Computed values

Crystal & System & Method & Remark & E_onset(with defect) − E_onset(without defect) for the same atom's O K-edge absorption [eV] & O K-edge absorption centroid shift relative to the same atom without the defect [eV] \\
\hline
amorphous InGaZnO₄ (a-InGaZnO₄) & O atom (of a hydroxyl; neighbours Ga at 1.98 Å (which has 5 O), In at 2.21 Å (5 O), In at 2.54 Å (6 O); H at 0.975 Å; 0.98 Å from the defect) at interstitial H (charge +1; as a hydroxyl; nearest metals Ga at 2.5 Å, In at 2.7 Å, In at 2.8 Å, Ga at 3.1 Å and In at 3.1 Å) & r²SCAN with a full core hole & such values missed their lab check; a learned potential made the glass & 2.01 & 0.79 \\